Simulation summary

Crystal, System, Functional, Remark, ¹⁷O QCC (C_Q) [MHz]
"amorphous multicomponent oxide with In, Ga and Zn cations in a mole ratio of 2:1:2", "O atom (bonded to 2 In and 2 Zn; 3.06 Å from the defect) at an O vacancy holding one H (charge -1; as H on metal; the missing O was bonded to 3 In; nearest metals In at 2.1 Å, In at 2.1 Å, In at 2.2 Å, Ga at 3.3 Å and In at 3.3 Å)", LAK on r2SCAN geometries, "such values missed their lab check; a learned potential made the glass; metals trap two of the electrons, and in HSE06 such forms are almost never as stable as charge +1", -1.69